compound & symmetry & system & functional & remark & result \\
\hline
rhombohedral LaRbS2 & R-3m & (10-10) biaxial strain, ε∥ = +2.4%, ε⊥ = 0 & r²SCAN & - & lowest q = 0 optical phonon frequency ν$_{opt}$ (minus sign if imaginary) 58.09 cm-1; average ε$_{∞}$ 4.208; long-wavelength index of refraction (isotropic average) 2.051 \\
W$_{2}$MoCrN$_{4}$ & P$\bar{3}$m1 & [0001] axis strained uniaxially by -3% & GGA-PBEsol & doubtful & E$_{strain}$ 19.36 meV per atom; uniaxial stress σ (positive in tension) -22.12 GPa \\
WMo$_{2}$S$_{6}$ & - & two-dimensional structure, both in-plane lattice constants changed by +1.6% & GGA-PBEsol & - & E$_{vac}$ − E$_{CBM}$ 4.35 eV \\
CsLiZnF$_{4}$ & P4/mmm & P = 8 GPa & r²SCAN & - & orientationally averaged effective hole mass (harmonic average) 1.387 m0 \\
ZrGeSiO$_{6}$ & P2 & - & r²SCAN & - & formation energy from the elements -2.73 eV atom⁻¹ \\
SnReS$_{3}$Te & P3m1 & - & PBE+D3(BJ) & - & volume per atom 21.7 A^3/atom \\
Sr2NbTiO6 & P4/mmm & +1% biaxial strain in the (001) plane & GGA-PBEsol & - & volume per atom 12.6 A^3/atom \\
CoNiGe$_{2}$ & Pmm2 & constrained to the CoNiSn$_{2}$ lattice & r²SCAN & - & net magnetic moment μ 0.28 μB per atom \\
SmNiFeGa2 & I-4m2 & - & GGA-PBEsol & not the ground state & near-Fermi-level density of states (DOS, window half-width ≈ 0.2 eV) 2.415 states/eV per atom; electron spin polarization in an energy window around E$_{F}$ 48.84 %; largest local spin magnetic moment μ$_{spin}$ 5.353 μB \\
Mn$_{6}$PAs$_{3}$ & Cmc2$_{1}$ & - & GGA-PBE & - & volume per atom 13.8 A^3/atom \\
WMoTe$_{4}$ & - & two-dimensional structure & r²SCAN & - & mean in-plane stiffness (2D Young's modulus) 86.74 N/m \\
K$_{2}$In$_{2}$IClBr$_{2}$ & P4mm & constrained to the Tl$_{2}$In$_{2}$IClBr$_{2}$ lattice & PBE0 & - & calculated bandgap energy 3.71 eV \\